## calcium cobalt oxide (Ca₃Co₂O₆) (R-3c, #167)
LDA results
maximum site-projected spin moment: 2.682 Bohr magnetons
experimental value: ordered moment 5.3 μB (for Co, CoII site, long-period incommensurate structure, moments along c, neutron diffraction)

## barium terbium niobium oxide (Ba₂TbNbO₆) (I4/m, #87), (100) facet, 5.9 Å film
r2SCAN results
maximum site-projected spin moment: 5.802 Bohr magnetons

## iridium fluoride (IrF₄) (Fdd2, #43), (010) facet, 11.9 Å film
PBEsol results
maximum site-projected spin moment: 1.323 Bohr magnetons

## CrSeI (Pmmn, #59), free-standing 2D crystal, 1 layer
rVV10 results
maximum site-projected spin moment: 2.943 Bohr magnetons

## Ca2VO4, (010) film, about 14 Å thick (on the ordered crystal's own axes), with Mg for the outermost Ca
HSE12s results
maximum site-projected spin moment: 0.892 Bohr magnetons

## CaMnF6 (Fm-3m), (001) surface, 12.1 Å film
PBEsol results
maximum site-projected spin moment: 2.662 Bohr magnetons

## RbLiRuF6 (P312)
r2SCAN results
maximum site-projected spin moment: 1.347 Bohr magnetons

## hafnium titanium iodide (HfTiI₆) (P-31m, #162)
HSE06 results
remark: doubtful: the cells may differ in a second way, such as a distortion that only some of them made, so their differences needn't come from the stated change
maximum site-projected spin moment: 0.711 Bohr magnetons

## hafnium zirconium vanadium selenide (Hf₂ZrV₂Se₁₀) (C2/m, #12)
HSE06+D3(BJ) results
maximum site-projected spin moment: 1.681 Bohr magnetons

## magnesium manganese oxide (Mg₃MnO₄) (Cmmm, #65)
PBEsol+U results
maximum site-projected spin moment: 4.586 Bohr magnetons

## (010) cotunnite-type EuCl₂ surface, 6.6 Å film
HSE06 results
maximum site-projected spin moment: 6.932 Bohr magnetons

## lanthanum iron palladium oxide (La₂FePdO₆) (R-3, #148), (11-20) facet, 8.5 Å film
HISS results
remark: not the ground state
maximum site-projected spin moment: 3.637 Bohr magnetons